* ordered Ba0.5Sr0.5Al2S4 (C222): DFT (r2SCAN) average distance d_avg from Sr to the 8 nearest atoms 3.173 Å